Q: What does PBE give for AgCuSn8 (C222) (remark: doubtful: it includes the strain energy of another functional's geometry)?
A: The formation energy is 0.04 eV per atom.

Task: estimate the PBE+D3(BJ) result for PbSiAs2 (No. 160).
Answer: formation energy 0.16 eV per atom

Q: What does MACE-MPA-0 (machine-learned potential) give for HfSn3Se8 (No. 65)?
A: The formation energy is -0.40 eV per atom.

Q: What does MACE-MPA-0 (machine-learned potential) give for Pb2HfNbO6 (No. 107)?
A: The formation energy is -2.39 eV per atom.

Q: What does PBE give for AgCu2Ti (F-43m)?
A: The formation energy is 0.07 eV per atom.

Task: estimate the PBEsol result for Ta3WNbC5 (No. 44).
Answer: formation energy -0.49 eV per atom

Q: What does SevenNet-0 (machine-learned potential) give for HfSiC2 (Cm)?
A: The formation energy is -0.20 eV per atom.

Task: estimate the r²SCAN result for W2MoSi6 (No. 21).
Answer: formation energy -0.30 eV per atom

Q: What does LDA give for Na2CdF2Cl2 (No. 123) (remark: doubtful: it includes the strain energy of another functional's geometry)?
A: The formation energy is -1.99 eV per atom.

Q: What does PBE give for ordered W0.5Mo0.5S2 (No. 187) (remark: doubtful: it includes the strain energy of another functional's geometry)?
A: The formation energy is -0.91 eV per atom.

Q: What does rVV10 give for GePb2C2 (R3m)?
A: The formation energy is 0.95 eV per atom.

Task: estimate the MACE-MPA-0 (machine-learned potential) result for MnNi4 (No. 166).
Answer: formation energy 0.02 eV per atom